DFT results

KLiNb2O6 (space group R3); SevenNet-0+D3(BJ) (machine-learned potential) (remark: doubtful: the cell and its end members may not have kept one structure); energy of mixing ΔE$_{mix}$ (reference states: LiNbO$_{3}$ and KNbO$_{3}$, both in space group R3c) 58.89 meV/atom